DFT results

We ran r²SCAN on V segregant at the Σ11 (113)[1-10] STGB in fcc Rh (on the Rh site under the strongest compression, 1 solute/0.84 nm²) (remark: this method missed its lab check) and found that its solute segregation energy, referenced to a substitutional site in bulk Rh (negative values favour segregation) is 0.01 eV.